- the aqueous cleavage of the Si-N bond of Si(NH2)3-NHSiH3 (a cluster model of silicon nitride) by water (helped by ethylenediamine), 3 further explicit waters, etchant at 1 mol/L, associative path: ωB97M-V/C-PCM//B3LYP-D4 (remark: this method missed its lab check; probably overstates the barrier, as another protonated group would leave first; ωB97M-V's Si-N barriers are far below those from measured etch rates) Gibbs energy barrier at 25 °C (largest rise from the reactants or any minimum reached first) 79.6 kJ/mol, log10 of the Eyring rate per bond in s⁻¹ (25 °C, 1 mol/L of etchant) -1.2
- aqueous cleavage of the Sn-O bond of Sn(OH)3-OSn(OH)2CH3 (a cluster model of a tin-oxo resist) by HF2⁻, 3 further explicit waters, etchant at 1 mol/L, a second alternative to the lowest path found, a path on which the metal first binds the new group: LC-ωPBE-D3(BJ)/SMD//B3LYP-D4 (remark: this method missed its lab check; the metal has fewer neighbors than in many solids, so may react far more easily than its film; the metal may hold too few waters; ωB97M-V's barriers on metals are below measured ones; forms with a further bridge, which can be much lower, were left out) Gibbs energy barrier at 25 °C (largest rise from the reactants or any minimum reached first) 53.2 kJ/mol
- F⁻ attack on Si(OH)₃-CH(SiH₃)₂ (a cluster representing SiC or SiCO) with Si–C cleavage in water, 3 additional explicit H₂O, etchant at 1 mol L⁻¹, associative reaction path: ωB97M-V/SMD//B3LYP-D4 (remark: this method missed its lab check) Gibbs energy barrier at 25 °C (largest rise from the reactants or any minimum reached first) 107.0 kJ/mol, log10 of the Eyring rate per bond in s⁻¹ (25 °C, 1 mol/L of etchant) -5.9, log10 of the second-order Eyring rate constant per bond in L mol⁻¹ s⁻¹ (25 °C, dilute limit) -5.9
- aqueous Si–O hydrolysis (cluster: Si(OSiH₃)F₂-OSiH₃, model for: SiO₂, reagent: H2O, assisting species: H₃PO₄), 3 extra explicit H2O, [etchant] = 1 M, associative alternative to the lowest pathway found: LC-ωPBE-D3(BJ)/SMD//B3LYP-D4 (remark: this method missed its lab check) Gibbs energy barrier at 25 °C (largest rise from the reactants or any minimum reached first) 66.6 kJ/mol